Calculations on tetragonal Mg5TeSe4 (I-4m2) (calculated at 300 K) with r²SCAN+rVV10 yield a lattice thermal conductivity along the a axis of 14 W/(m K), a lattice thermal conductivity along the b axis of 14 W/(m K) and a lattice thermal conductivity along [001] of 7.4 W/(m K).
Calculations on triclinic BaBi2F12 (P1) with r²SCAN and r²SCAN+rVV10 (remark: signs depend on the cell's orientation) yield an electro-optic coefficient r32 of 0.80 pm/V, an electro-optic coefficient r31 of 0.73 pm/V, an electro-optic coefficient r62 of 0.62 pm/V, an electro-optic coefficient r52 of -0.29 pm/V, an electro-optic coefficient r43 of -0.07 pm/V and an electro-optic coefficient r41 of 0.02 pm/V.
Calculations on rhombohedral BaPtF6 (R-3m) with r2SCAN (remark: has imaginary modes) yield a lowest phonon frequency ω_min (imaginary shown as negative) of -52 1/cm, a highest phonon frequency ω_max of 623 1/cm and an ωLO,max at Γ of 614 1/cm.
With r²SCAN + spin-orbit coupling, we obtain for hexagonal CsMo3Se3 (P63/m) (remark: The undoped crystal's own electrons and holes change the coefficient by 10 μV/K or more up to 10²⁰ per cm³ at 300 K, up to 10²⁰ at 600 K and up to 10²⁰ at 900 K, and the second set's often at heavier doping and lower temperature too. Those values, of which some even have their sign reversed, hang on the gap, and on giving electrons and holes the same relaxation time. r2SCAN usually makes a gap too narrow. HSE06 gives these bands a gap of 0.02 eV) an intrinsic conductivity normalised by the relaxation time τ at 300 K of 54 ×10¹⁸ per Ω m s, an intrinsic conductivity normalised by the relaxation time τ at 600 K of 63 ×10¹⁸ per Ω m s and an intrinsic conductivity normalised by the relaxation time τ at 900 K of 64 ×10¹⁸ per Ω m s.